Calculated properties

4H-Ag (P63/mmc) by r2SCAN + Boltzmann transport => phonon-limited resistivity at 673 K (along a) 4.49 μΩ cm, phonon-limited resistivity at 673 K (along c) 4.32 μΩ cm, phonon-limited resistivity at 673 K (averaged over directions) 4.43 μΩ cm
Rh2YSi2 (I4/mmm) by r2SCAN+SOC + Boltzmann transport (remark: the same calculation in r2SCAN missed its lab check) => phonon-limited resistivity at 673 K (along a) 58.3 μΩ cm, phonon-limited resistivity at 673 K (along c) 27.9 μΩ cm, phonon-limited resistivity at 673 K (averaged over directions) 42.8 μΩ cm
AlMgSi (Pnma) by r2SCAN + Boltzmann transport (remark: this method missed its lab check) => phonon-limited resistivity at 673 K (along a) 86.7 μΩ cm, phonon-limited resistivity at 673 K (along b) 20.2 μΩ cm, phonon-limited resistivity at 673 K (along c) 26.2 μΩ cm, phonon-limited resistivity at 673 K (averaged over directions) 30.3 μΩ cm
AlAu (P21/m) by r2SCAN + Boltzmann transport (remark: this method missed its lab check) => phonon-limited resistivity at 673 K (xx, along a) 43.0 μΩ cm, phonon-limited resistivity at 673 K (yy, along b) 34.6 μΩ cm, phonon-limited resistivity at 673 K (zz) 19.0 μΩ cm, phonon-limited resistivity at 673 K (xz) 1.85 μΩ cm, phonon-limited resistivity at 673 K (averaged over directions) 28.5 μΩ cm
hexagonal pentatitanium trisilicide by RPBE + Boltzmann transport (remark: the same calculation in r2SCAN missed its lab check) => phonon-limited resistivity at 673 K (along a) 180 μΩ cm, phonon-limited resistivity at 673 K (along c) 85.3 μΩ cm, phonon-limited resistivity at 673 K (averaged over directions) 131 μΩ cm
GaCu2Sr (R-3m) by r2SCAN + Boltzmann transport (remark: this method missed its lab check) => phonon-limited resistivity at 673 K (along a) 21.9 μΩ cm, phonon-limited resistivity at 673 K (along c) 202 μΩ cm, phonon-limited resistivity at 673 K (averaged over directions) 31.1 μΩ cm
Ni2LaSi (R-3m) by PBEsol + Boltzmann transport (remark: the same calculation in r2SCAN missed its lab check) => phonon-limited resistivity at 673 K (along a) 33.3 μΩ cm, phonon-limited resistivity at 673 K (along c) 107 μΩ cm, phonon-limited resistivity at 673 K (averaged over directions) 43.3 μΩ cm
Pd2Be (I4/mmm) by RPBE + Boltzmann transport (remark: the same calculation in r2SCAN missed its lab check) => phonon-limited resistivity at 673 K (along a) 8.02 μΩ cm, phonon-limited resistivity at 673 K (along c) 13.1 μΩ cm, phonon-limited resistivity at 673 K (averaged over directions) 9.22 μΩ cm
L10 CdPt by r2SCAN + Boltzmann transport (remark: this method missed its lab check) => phonon-limited resistivity at 673 K (along a) 10.3 μΩ cm, phonon-limited resistivity at 673 K (along c) 6.11 μΩ cm, phonon-limited resistivity at 673 K (averaged over directions) 8.36 μΩ cm
MnP-type nickel monosilicide (Pnma) by r2SCAN + Boltzmann transport (remark: this method missed its lab check) => phonon-limited resistivity at 673 K (along a) 21.8 μΩ cm, phonon-limited resistivity at 673 K (along b) 23.6 μΩ cm, phonon-limited resistivity at 673 K (along c) 23.2 μΩ cm, phonon-limited resistivity at 673 K (averaged over directions) 22.9 μΩ cm
CoMo2B2 (Immm) by RPBE + Boltzmann transport (remark: the same calculation in r2SCAN missed its lab check) => phonon-limited resistivity at 673 K (along a) 57.9 μΩ cm, phonon-limited resistivity at 673 K (along b) 42.6 μΩ cm, phonon-limited resistivity at 673 K (along c) 74.8 μΩ cm, phonon-limited resistivity at 673 K (averaged over directions) 55.4 μΩ cm
hexagonal rhenium diboride by r2SCAN + Boltzmann transport (remark: this method missed its lab check) => phonon-limited resistivity at 673 K (along a) 33.8 μΩ cm, phonon-limited resistivity at 673 K (along c) 8.84 μΩ cm, phonon-limited resistivity at 673 K (averaged over directions) 17.4 μΩ cm
Al5Ni2Zr (I4/mmm) by PBEsol + Boltzmann transport (remark: the same calculation in r2SCAN missed its lab check) => phonon-limited resistivity at 673 K (along a) 26.9 μΩ cm, phonon-limited resistivity at 673 K (along c) 60.7 μΩ cm, phonon-limited resistivity at 673 K (averaged over directions) 33.0 μΩ cm
lutetium monosilicide (Cmcm) by r2SCAN+SOC + Boltzmann transport (remark: the same calculation in r2SCAN missed its lab check) => phonon-limited resistivity at 673 K (along a) 126 μΩ cm, phonon-limited resistivity at 673 K (along b) 76.8 μΩ cm, phonon-limited resistivity at 673 K (along c) 22.9 μΩ cm, phonon-limited resistivity at 673 K (averaged over directions) 46.4 μΩ cm
orthorhombic rhodium silicide by RPBE + Boltzmann transport (remark: the same calculation in r2SCAN missed its lab check) => phonon-limited resistivity at 673 K (along a) 579 μΩ cm, phonon-limited resistivity at 673 K (along b) 65.8 μΩ cm, phonon-limited resistivity at 673 K (along c) 182 μΩ cm, phonon-limited resistivity at 673 K (averaged over directions) 134 μΩ cm
D019 YAl3 by RPBE + Boltzmann transport (remark: the same calculation in r2SCAN missed its lab check) => phonon-limited resistivity at 673 K (along a) 63.2 μΩ cm, phonon-limited resistivity at 673 K (along c) 27.3 μΩ cm, phonon-limited resistivity at 673 K (averaged over directions) 43.9 μΩ cm
CaRh2Ge2 (I4/mmm) by r2SCAN+SOC + Boltzmann transport (remark: the same calculation in r2SCAN missed its lab check) => phonon-limited resistivity at 673 K (along a) 40.0 μΩ cm, phonon-limited resistivity at 673 K (along c) 21.6 μΩ cm, phonon-limited resistivity at 673 K (averaged over directions) 31.2 μΩ cm
MoAl5 (R-3c) by PBEsol + Boltzmann transport (remark: the same calculation in r2SCAN missed its lab check) => phonon-limited resistivity at 673 K (along a) 47.7 μΩ cm, phonon-limited resistivity at 673 K (along c) 47.1 μΩ cm, phonon-limited resistivity at 673 K (averaged over directions) 47.5 μΩ cm
hcp zinc by RPBE + Boltzmann transport => phonon-limited resistivity at 673 K (along a) 17.1 μΩ cm, phonon-limited resistivity at 673 K (along c) 23.9 μΩ cm, phonon-limited resistivity at 673 K (averaged over directions) 18.9 μΩ cm
FeB-type hafnium monosilicide by r2SCAN+SOC + Boltzmann transport (remark: the same calculation in r2SCAN missed its lab check) => phonon-limited resistivity at 673 K (along a) 59.5 μΩ cm, phonon-limited resistivity at 673 K (along b) 53.7 μΩ cm, phonon-limited resistivity at 673 K (along c) 67.5 μΩ cm, phonon-limited resistivity at 673 K (averaged over directions) 59.7 μΩ cm
NiMgGe (Pnma) by PBEsol + Boltzmann transport (remark: the same calculation in r2SCAN missed its lab check) => phonon-limited resistivity at 673 K (along a) 69.5 μΩ cm, phonon-limited resistivity at 673 K (along b) 29.6 μΩ cm, phonon-limited resistivity at 673 K (along c) 39.2 μΩ cm, phonon-limited resistivity at 673 K (averaged over directions) 40.7 μΩ cm
hcp rhenium by RPBE + Boltzmann transport (remark: the phonons aren't converged; the lattice has imaginary phonons at 295 K in one or more functionals) => phonon-limited resistivity at 673 K (along a) 40.4 μΩ cm, phonon-limited resistivity at 673 K (along c) 28.1 μΩ cm, phonon-limited resistivity at 673 K (averaged over directions) 35.3 μΩ cm
Rh3W (P63/mmc) by RPBE + Boltzmann transport (remark: the same calculation in r2SCAN missed its lab check) => phonon-limited resistivity at 673 K (along a) 54.8 μΩ cm, phonon-limited resistivity at 673 K (along c) 45.9 μΩ cm, phonon-limited resistivity at 673 K (averaged over directions) 51.4 μΩ cm
Pd2Ta (Immm) by r2SCAN + Boltzmann transport (remark: this method missed its lab check; the phonons aren't converged) => phonon-limited resistivity at 673 K (along a) 29.8 μΩ cm, phonon-limited resistivity at 673 K (along b) 27.3 μΩ cm, phonon-limited resistivity at 673 K (along c) 68.3 μΩ cm, phonon-limited resistivity at 673 K (averaged over directions) 35.4 μΩ cm